- isolated Cu adatom at an Ti-alloyed B-type step edge on Cu(111) (Ti in alternate edge sites): transition-state theory on RPBE with PBEsol's prefactor (remark: the same calculation in r2SCAN+rVV10 missed its lab check on barriers; the slab's magnetism may be an artefact; the added element's arrangement is assumed) rate per path of descending the step by a hop (25 °C) 7.6e+07 s⁻¹, rate per path of descending the step by a hop (100 °C) 6.2e+08 s⁻¹, rate per path of descending the step by a hop (250 °C) 6.8e+09 s⁻¹, rate per path of descending the step by a hop (400 °C) 2.6e+10 s⁻¹
- single Rh adatom at an A-type step on Rh(111) with 50% Co in the edge row, at every other site: transition-state theory on RPBE with PBEsol's prefactor (remark: the same calculation in r2SCAN+rVV10 missed its lab check on barriers; the added element's arrangement is assumed) rate per path of descending the step by a hop (25 °C) 700 s⁻¹, rate per path of descending the step by a hop (100 °C) 55000 s⁻¹, rate per path of descending the step by a hop (250 °C) 7.9e+06 s⁻¹, rate per path of descending the step by a hop (400 °C) 1.2e+08 s⁻¹
- isolated Ru adatom at the B-type step of Ru(0001), triangular microfacet, with every third step-edge site occupied by Si: transition-state theory on r2SCAN+rVV10 with PBEsol's prefactor (remark: this method missed its lab check on barriers; functionals disagree on its spin; the slab's magnetism may be an artefact; the added element's arrangement is assumed) rate per path of descending the step by a hop (25 °C) 0.17 s⁻¹, rate per path of descending the step by a hop (100 °C) 74 s⁻¹, rate per path of descending the step by a hop (250 °C) 73000 s⁻¹, rate per path of descending the step by a hop (400 °C) 3.3e+06 s⁻¹